{"formula": "ZrPtZn", "sg": "P-62m", "case": "on the lattice of ZrPtAl", "xc": "PBEsol", "remark": "without LO-TO splitting", "ω_max(Γ) [cm⁻¹]": 204}
{"formula": "CSi₄", "sg": "No. 44", "xc": "PBEsol", "density of electronic states g(E) within roughly 0.2 eV on either side of the Fermi level [states/eV per atom]": 0.069}
{"formula": "AlO₆Pb₂Ta", "sg": "No. 225", "xc": "SevenNet-0 (machine-learned potential)", "E_f [eV atom⁻¹]": -2.2}
{"formula": "ZrSHCl", "sg": "R3m", "case": "+1.2% uniaxial strain along [1-100]", "xc": "LDA", "strain-induced change in total energy [meV atom⁻¹]": 1.285, "applied uniaxial stress (σ > 0 for tension) [GPa]": 2.149}